First-principles data

Co5Os in R32, rhombohedral by DFT (PBEsol) => electronic DOS in a window of about ±0.4 eV centered on the Fermi energy 1.295 states/eV per atom, spin polarization P close to the Fermi level -8.00 %, maximum site-projected spin moment 1.148 Bohr magnetons, isotropically averaged Drude plasma energy 4.308 eV, bare in-plane plasma frequency ωp,ab 4.002 eV, c-axis Drude plasma frequency 4.863 eV
Co2PtNi3Si6 in Pm by DFT-LDA => electronic DOS in a window of about ±0.4 eV centered on the Fermi energy 0.283 states/eV per atom
In3La3TlGa2 in P3, trigonal, Cd on the Ga site (next to 3 In and 6 La), 1-in-6 replacement by DFT (PBE) => electronic DOS in a window of about ±0.4 eV centered on the Fermi energy 0.662 states/eV per atom
ZrMoN2 in P3m1, trigonal, neutral Mo vacancy, biaxially strained by -0.5% in the (0001) plane (ordered-cell indices), supercell of 36 atoms by DFT-LDA => electronic DOS in a window of about ±0.4 eV centered on the Fermi energy 0.463 states/eV per atom
TiMo2CrB4 in Amm2, orthorhombic, neutral interstitial N atom, simulation box of 24 atoms by r2SCAN meta-GGA => electronic DOS in a window of about ±0.4 eV centered on the Fermi energy 0.391 states/eV per atom, spin polarization P close to the Fermi level 25.16 %, total spin magnetic moment of the cell 5.323 Bohr magnetons, maximum site-projected spin moment 1.805 Bohr magnetons
HfTaSi in Pnma, orthorhombic, neutral Si vacancy, simulation box of 24 atoms by DFT (PBEsol) => electronic DOS in a window of about ±0.4 eV centered on the Fermi energy 0.594 states/eV per atom
A15 Ti3Ir in Pm-3n, Cd substituting for Ir, 12.5% Cd by DFT-LDA => electronic DOS in a window of about ±0.4 eV centered on the Fermi energy 1.294 states/eV per atom
BaMg14Ga in Amm2, orthorhombic, Cd on the Mg site (site 1 of 7), 1-in-28 replacement by DFT (PBEsol) => electronic DOS in a window of about ±0.4 eV centered on the Fermi energy 0.456 states/eV per atom
CaAl2Si2 in P-3m1, neutral Al-on-Ca antisite, under +1% of biaxial strain in the (0001) plane, 30-atom cell by DFT-LDA => electronic DOS in a window of about ±0.4 eV centered on the Fermi energy 0.208 states/eV per atom
HfZrSeTe3 in P3m1, trigonal, As on the Te site (site 2 of 6), 1-in-18 replacement by optB88-vdW => electronic DOS in a window of about ±0.4 eV centered on the Fermi energy 0.279 states/eV per atom
Co2FeSi in Fm-3m, Ge substituting for Si, 12.5% Ge by DFT (PBE) (remark: doubtful) => electronic DOS in a window of about ±0.4 eV centered on the Fermi energy 0.649 states/eV per atom, spin polarization P close to the Fermi level -41.07 %
TaMoN2 in P-3m1, trigonal, neutral N vacancy, simulation box of 36 atoms by DFT (PBEsol) => electronic DOS in a window of about ±0.4 eV centered on the Fermi energy 0.392 states/eV per atom
MoTaSe2S2 in P-6m2, hexagonal, Sb on the Ta site, dopant: Sb, 25% by DFT-LDA (remark: doubtful: the average over energy may be far from the value at the Fermi level itself, and can even change the other way) => electronic DOS in a window of about ±0.4 eV centered on the Fermi energy 0.297 states/eV per atom
ZrN in P-3m1, trigonal, O on the N site, 1-in-18 replacement by SCAN => electronic DOS in a window of about ±0.4 eV centered on the Fermi energy 0.357 states/eV per atom
GaInSb2 in P3m1, trigonal by rSCAN => electronic DOS in a window of about ±0.4 eV centered on the Fermi energy 0.029 states/eV per atom
InGaNAs in R3m, rhombohedral, neutral Ga vacancy, simulation box of 28 atoms by r2SCAN meta-GGA => electronic DOS in a window of about ±0.4 eV centered on the Fermi energy 0.152 states/eV per atom